First-principles data

trigonal ordered CdSe0.25Te0.75 (space group P3m1) | DFT (r2SCAN) | shear modulus (Hill average) 13.90 GPa | Young's modulus (Hill average) 37.58 GPa | elastic constant C11 61.71 GPa | elastic constant C12 35.08 GPa | elastic constant C13 28.83 GPa
rhombohedral Sc2Pd4ZnIn (space group R-3m) | PET-OMAD-S (machine-learned potential) | shear modulus (Hill average) 27.43 GPa | Young's modulus (Hill average) 76.79 GPa | elastic constant C11 194.2 GPa | elastic constant C12 104.5 GPa | elastic constant C13 85.26 GPa | elastic constant C33 211.2 GPa
orthorhombic TaAu3 (space group Pmmn), at the lattice parameters of ZrAu3 | SevenNet-0 (machine-learned potential) | shear modulus (Hill average) 5.58 GPa | Young's modulus (Hill average) 16.49 GPa | Poisson's ratio (Hill average) 0.477 | longitudinal speed of sound in a polycrystal 2.721 km/s | transverse speed of sound in a polycrystal 0.573 km/s | elastic Debye temperature 73.28 K
rhombohedral Cu3AuSn6 (space group R-3m) | PET-OMat-S (machine-learned potential) | shear modulus (Hill average) 19.57 GPa | Young's modulus (Hill average) 53.47 GPa | elastic constant C11 89.81 GPa | elastic constant C12 57.16 GPa | elastic constant C13 50.19 GPa | elastic constant C33 104.6 GPa
rhombohedral CaY3Ga8 (space group R3m) | PET-OMAD-S (machine-learned potential) | shear modulus (Hill average) 48.18 GPa | Young's modulus (Hill average) 116.9 GPa | elastic constant C11 130.8 GPa | elastic constant C12 35.15 GPa | elastic constant C13 37.30 GPa | elastic constant C33 129.3 GPa
orthorhombic Al3S4 (space group Cmmm) | PET-MAD-S 1.6 (machine-learned potential) | shear modulus (Hill average) 55.57 GPa | Young's modulus (Hill average) 133.4 GPa | Poisson's ratio (Hill average) 0.200 | longitudinal speed of sound in a polycrystal 7.214 km/s | transverse speed of sound in a polycrystal 4.416 km/s | elastic Debye temperature 560.0 K
SrMnNiAs2 (space group I-4m2) | MACE-MPA-0 (machine-learned potential) (remark: doubtful: it relaxed to a cell whose proportions differ from the given one's by over 8%) | shear modulus (Hill average) 23.07 GPa | Young's modulus (Hill average) 60.38 GPa | elastic constant C11 107.3 GPa | elastic constant C12 24.83 GPa | elastic constant C13 45.80 GPa | elastic constant C33 51.05 GPa
Ga4Al2As3Bi3 (space group P3m1), on the lattice of Ga4Al2As3Sb3 | DFT-PBEsol | shear modulus (Hill average) 26.23 GPa | Young's modulus (Hill average) 69.34 GPa | elastic constant C11 102.8 GPa | elastic constant C12 50.36 GPa | elastic constant C13 39.39 GPa | elastic constant C33 119.0 GPa
tetragonal RbLiZnTe2 (space group I-4m2) | DFT-PBEsol | shear modulus (Hill average) 13.40 GPa | Young's modulus (Hill average) 33.70 GPa | elastic constant C11 54.02 GPa | elastic constant C12 7.57 GPa | elastic constant C13 12.84 GPa
hexagonal SrAgZn (space group P-62m) | PET-MAD-S 1.6 (machine-learned potential) | shear modulus (Hill average) 14.88 GPa | Young's modulus (Hill average) 39.60 GPa | elastic constant C11 47.67 GPa | elastic constant C12 29.33 GPa | elastic constant C13 33.88 GPa | elastic constant C33 68.64 GPa
W3Ge (space group Pm-3n) | PET-OMAD-S (machine-learned potential) | shear modulus (Hill average) 112.9 GPa | Young's modulus (Hill average) 295.3 GPa | elastic constant C11 479.7 GPa | elastic constant C12 143.4 GPa | elastic constant C44 86.06 GPa | Poisson's ratio (Hill average) 0.307
trigonal PtNiCu2Al6 (space group P3m1) | EAM (force field) | shear modulus (Hill average) 8.01 GPa | Young's modulus (Hill average) 23.30 GPa | elastic constant C11 100.6 GPa | elastic constant C12 98.20 GPa | elastic constant C13 60.30 GPa | elastic constant C33 128.0 GPa
orthorhombic MgTi4N5 (space group Immm) | PET-MAD-S 1.6 (machine-learned potential) | shear modulus (Hill average) 177.7 GPa | Young's modulus (Hill average) 430.5 GPa | Poisson's ratio (Hill average) 0.211 | longitudinal speed of sound in a polycrystal 9.893 km/s | transverse speed of sound in a polycrystal 5.985 km/s | elastic Debye temperature 927.8 K
orthorhombic Au2HgSiSe4 (space group Pmn21) | PET-OMAD-S (machine-learned potential) | shear modulus (Hill average) 11.57 GPa | Young's modulus (Hill average) 31.31 GPa | Poisson's ratio (Hill average) 0.353 | longitudinal speed of sound in a polycrystal 2.532 km/s | transverse speed of sound in a polycrystal 1.206 km/s | elastic Debye temperature 139.1 K
rhombohedral LaCdPO (space group R-3m) | DFT (r2SCAN) | shear modulus (Hill average) 46.17 GPa | Young's modulus (Hill average) 117.4 GPa | elastic constant C11 150.1 GPa | elastic constant C12 59.18 GPa | elastic constant C13 52.33 GPa
tetragonal ordered Si0.125Ge0.875 (space group P-4m2) | DFT (r2SCAN) | shear modulus (Hill average) 57.73 GPa | Young's modulus (Hill average) 138.1 GPa | elastic constant C11 161.5 GPa | elastic constant C12 19.79 GPa | elastic constant C13 46.64 GPa
orthorhombic La2Rh2PdGa3 (space group Amm2) | PET-MAD-S 1.6 (machine-learned potential) | shear modulus (Hill average) 20.54 GPa | Young's modulus (Hill average) 57.04 GPa | Poisson's ratio (Hill average) 0.388 | longitudinal speed of sound in a polycrystal 3.726 km/s | transverse speed of sound in a polycrystal 1.592 km/s | elastic Debye temperature 195.8 K
trigonal Na2BeGeP2 (space group P3m1) | SevenNet-l3i5 (machine-learned potential) | shear modulus (Hill average) 19.39 GPa | Young's modulus (Hill average) 50.59 GPa | elastic constant C11 122.1 GPa | elastic constant C12 44.36 GPa | elastic constant C13 13.37 GPa | elastic constant C33 50.92 GPa
rhombohedral ordered Mg0.8Zn0.2Se (space group R3m) | PET-OMAD-S (machine-learned potential) | shear modulus (Hill average) 14.12 GPa | Young's modulus (Hill average) 38.64 GPa | elastic constant C11 72.40 GPa | elastic constant C12 38.91 GPa | elastic constant C13 34.18 GPa | elastic constant C33 79.58 GPa
tetragonal MgCo2AsP (space group I4mm) | MACE-MPA-0 (machine-learned potential) | shear modulus (Hill average) 25.44 GPa | Young's modulus (Hill average) 71.33 GPa | elastic constant C11 170.3 GPa | elastic constant C12 82.10 GPa | elastic constant C13 96.99 GPa | elastic constant C33 211.9 GPa
rhombohedral BaIn2SnO6 (space group R-3) | DFT (r2SCAN) | shear modulus (Hill average) 43.08 GPa | Young's modulus (Hill average) 111.8 GPa | elastic constant C11 217.6 GPa | elastic constant C12 80.57 GPa | elastic constant C13 37.45 GPa
trigonal Ti5W4 (space group P-3m1) | PET-OMat-S (machine-learned potential) | shear modulus (Hill average) 30.98 GPa | Young's modulus (Hill average) 87.23 GPa | elastic constant C11 203.0 GPa | elastic constant C12 133.2 GPa | elastic constant C13 136.0 GPa | elastic constant C33 202.6 GPa
orthorhombic Hf3MoCo2Ge3 (space group Amm2) | SevenNet-0 (machine-learned potential) | shear modulus (Hill average) 39.02 GPa | Young's modulus (Hill average) 108.6 GPa | Poisson's ratio (Hill average) 0.392 | longitudinal speed of sound in a polycrystal 4.423 km/s | transverse speed of sound in a polycrystal 1.868 km/s | elastic Debye temperature 249.8 K
rhombohedral Cd4SnSe5 (space group R-3m) | MACE-MPA-0 (machine-learned potential) | shear modulus (Hill average) 22.05 GPa | Young's modulus (Hill average) 58.27 GPa | elastic constant C11 82.07 GPa | elastic constant C12 40.16 GPa | elastic constant C13 40.39 GPa | elastic constant C33 82.91 GPa